compound, space group, case, functional, remark, result
tetragonal antiperovskite Li2HOCl, -, "freestanding sheet, 2-layer-thick film", r2SCAN+D3(BJ), -, thickness d from the bottommost to the topmost atom 7.514 Å; mean interlayer spacing ⟨d⟩ 4.534 Å
HgSe, -, "neutral vacancy on the Se sublattice (V_Se) in a sheet, calculated in a cell of 32 atoms", r2SCAN, -, thickness d from the bottommost to the topmost atom 2.923 Å; mean outward NN displacement Δr around the defect -0.245 Å; maximum displacement of a host atom from its unrelaxed position 0.694 Å
CuC3NH4I, -, "neutral vacancy on the H sublattice (V_H) (site 4 of 4) in a sheet, calculated in a cell of 40 atoms", r2SCAN, -, thickness d from the bottommost to the topmost atom 5.415 Å; mean outward NN displacement Δr around the defect 0.009 Å; maximum displacement of a host atom from its unrelaxed position 1.762 Å
MgSn4ZnO6, -, "neutral vacancy on the Sn sublattice (V_Sn) (site 1 of 4) in a sheet, calculated in a cell of 36 atoms", HSE06, -, thickness d from the bottommost to the topmost atom 2.711 Å; mean outward NN displacement Δr around the defect 0.404 Å; maximum displacement of a host atom from its unrelaxed position 0.529 Å
Sn2PtS6, -, "neutral Sn-on-S antisite defect (Sn_S) (next to 3 Sn) in a sheet, calculated in a cell of 27 atoms", HSE06, -, thickness d from the bottommost to the topmost atom 3.844 Å; mean outward NN displacement Δr around the defect 0.011 Å; maximum displacement of a host atom from its unrelaxed position 0.318 Å
CoFCl, -, "neutral Cl vacancy in a sheet, 36-atom cell", PBEsol, -, thickness d from the bottommost to the topmost atom 3.270 Å; mean outward NN displacement Δr around the defect 0.223 Å; maximum displacement of a host atom from its unrelaxed position 0.302 Å
HfZrNbS6, -, "neutral Nb-on-Zr antisite defect (Nb_Zr) in a sheet, calculated in a cell of 36 atoms", r2SCAN, -, thickness d from the bottommost to the topmost atom 3.032 Å; mean outward NN displacement Δr around the defect -0.025 Å; maximum displacement of a host atom from its unrelaxed position 0.219 Å
GaSe, -, "neutral Se-on-Ga antisite defect (Se_Ga) in a sheet, calculated in a cell of 36 atoms", r2SCAN, -, thickness d from the bottommost to the topmost atom 4.900 Å; mean outward NN displacement Δr around the defect 0.229 Å; maximum displacement of a host atom from its unrelaxed position 0.246 Å
PdN2O6, -, "neutral vacancy on the N sublattice (V_N) in a sheet, calculated in a cell of 36 atoms", HSE06, -, thickness d from the bottommost to the topmost atom 4.417 Å; mean outward NN displacement Δr around the defect -0.372 Å; maximum displacement of a host atom from its unrelaxed position 1.183 Å
ordered HfS1.6Se0.4, -, "neutral vacancy on the Hf sublattice (V_Hf) (next to 4 S and 2 Se) in a sheet, calculated in a cell of 30 atoms", r2SCAN, "doubtful: the cell, or its vacuum, may be too small for this result", thickness d from the bottommost to the topmost atom 3.592 Å; mean outward NN displacement Δr around the defect 0.113 Å; maximum displacement of a host atom from its unrelaxed position 0.689 Å
ordered WSe0.5Te1.5, -, "neutral Te-on-Se antisite defect (Te_Se) in a sheet, calculated in a cell of 36 atoms", r2SCAN, -, thickness d from the bottommost to the topmost atom 4.208 Å; mean outward NN displacement Δr around the defect -0.007 Å; maximum displacement of a host atom from its unrelaxed position 0.040 Å
orthorhombic NaH3O2, #61, "freestanding sheet, 2-layer-thick film", HSE06+D3, -, thickness d from the bottommost to the topmost atom 10.72 Å; mean interlayer spacing ⟨d⟩ 5.710 Å